| Crystal | Space group | Theory | Remark | Enthalpy of mixing ΔH_mix from the P3m1 end members Pt₄Tl₂P₃I₃ and Pt₄Al₂P₃I₃ [meV atom⁻¹] |
|---|---|---|---|---|
| Pt4AlTlP3I3 | P3m1 | DFT (PBEsol) | doubtful: the cell and its end members may not have kept one structure | 33.36 |